Calculated properties

* AlOI in Pca21: r2SCAN+rVV10 formation energy -2.1 eV atom⁻¹
* Li2ZnI4 in Pmn21: r2SCAN+rVV10 lowest zone-center optical phonon frequency 29 cm⁻¹, wavenumber of the highest vibrational mode at the Brillouin zone center with TO–LO splitting 330 cm⁻¹
* B2 CaPd: r2SCAN flat-surface absorptance averaged over the solar spectrum 31 %, quasi-static Q_LSPR (−ε1/ε2) at 633 nm 1.54, reflectivity R(λ = 633 nm) 75 %, daylight transmittance at a film thickness of 10 nm 50 %, difference in %R between polarizations (λ = 633 nm) 0 points, intermediate-to-maximum principal plasma frequency ratio 1
* ScMo2B6 in R-3m: r2SCAN r2SCAN logarithmically averaged phonon energy ħω_log 26.3 meV, clean-limit London penetration depth (r2SCAN) 47 nm, clean-limit coherence length (r2SCAN) 63 nm, spread of SC gap Δ(k) over the FS, r2SCAN 38 %, twice the first moment of the Eliashberg function α²F(ω) in r2SCAN 1142 meV²
* RuOsB2 in P-3m1: r2SCAN formation energy -0.3 eV atom⁻¹
* ZrTe2Se in P21/m: r2SCAN+rVV10 formation energy -1.0 eV atom⁻¹
* Sc2SnC MAX phase: r2SCAN, from the optical spectrum Drude plasma frequency 4.72 eV
* SrNpN3 in Ibam: r2SCAN ε_inf 12.14, minimum optical vibrational frequency -25 cm⁻¹, wavenumber of the highest vibrational mode at the Brillouin zone center with TO–LO splitting 862 cm⁻¹